| compound | case | method | remark | result |
|---|---|---|---|---|
| amorphous oxide with a metal composition of In:Ga:Zn = 4:2:3 | O atom (bonded to 1 In, 1 Ga and 1 Zn at 1.80 to 2.06 Å), pristine, quenched model 6 | r2SCAN with semicore states | such values missed their lab check; a learned potential made the glass | ¹⁷O quadrupole coupling C_Q (eQV_zz/h) 4.69 MHz |
| low-density amorphous structure of InGaZnO4 at 4.75 grams per cubic centimetre | Ga atom (with a share of the trapped electrons; neighbours O at 1.83, 1.93 and 2.04 Å; nearest metal In at 2.81 Å; 1.52 Å from the defect) at an O vacancy (charge 0; the missing O was bonded to 1 In and 2 Ga; nearest metals Ga at 1.5 Å, In at 1.9 Å, Ga at 2.7 Å, Zn at 3.2 Å and Zn at 3.3 Å) | LAK on r2SCAN geometries | such values missed their lab check; a learned potential made the glass | NQCC C_Q for Ga-71 26.3 MHz; EFG tensor asymmetry 0.73 |
| reaction RhH(CO)4(g) → Rh(s) + 4 CO(g) + 1/2 H2(g) | - | r2SCAN+rVV10//rev-vdW-DF2 | this method missed its lab check, putting depositions too far uphill | E_elec(products) − E_elec(reactants) 2.45 eV; Gibbs reaction energy at 200 °C, all gases at 1 bar each 0.05 eV; Gibbs reaction energy at 300 °C, all gases at 1 bar each -0.40 eV; Gibbs reaction energy at 400 °C, all gases at 1 bar each -0.85 eV |
| TiNiSi-type ScRuSi | - | PBEsol + Boltzmann transport | the same calculation in r2SCAN missed its lab check; the mean free path is too short for Boltzmann transport to be reliable | ρ_ph along the a axis at 373 K 150 μΩ cm; phonon-limited electrical resistivity along b at 373 K 55.7 μΩ cm; ρ_ph along the c axis at 373 K 87.5 μΩ cm; phonon-limited electrical resistivity at 373 K, averaged over directions 83.3 μΩ cm |
| aqueous [ZnCl(H2O)5]⁺ | octahedral, singlet | B3LYP-D4/C-PCM with no outer waters | - | d(O–H) of the most positively charged hydrogen 0.971 Å; ZPE correction 321.6 kJ/mol; CN of Zn 6 |
| NH3 adsorbed on Ge(110), with one H on each top Ge atom | coverage 0.74 per nm², intact | r2SCAN+rVV10 | - | Bader net charge on the adsorbed molecule or its fragments 0.01 e; adsorbate-induced shift of the vacuum level -0.36 eV |
| w-GaN:Sc with Sc at 41.7% of cation sites | film orientation (0001), -2% biaxial strain, Ga28Sc20N48 simulation cell, one quasi-random structure | r2SCAN+rVV10 | - | mean Z* of Ga normal to the c axis 2.71 e; Z*_33(Ga), mean, with axis 3 along c 2.82 e; mean Z* of Sc normal to the c axis 3.07 e; Z*_33(Sc), mean, with axis 3 along c 3.20 e; mean Z* of N normal to the c axis -2.86 e; Z*_33(N), mean, with axis 3 along c -2.98 e |
| clean TiN(100) | MoCl5 adsorbed on a full inhibitor layer of trichloro(propyl)silane (bound by Si(nPr)Cl3 → SiC3H7Cl2* + Cl*; 1.7 per nm²), less one molecule per cell,, surface cell area 1.78 nm², p = 10 Pa | transition-state theory on r2SCAN+rVV10 | not checked against measurements; its electronic state is in doubt; with estimated vibrations | log10(equilibrium coverage) of the molecularly adsorbed species at 400 °C, as a fraction of sites and with reactions neglected 0.0 |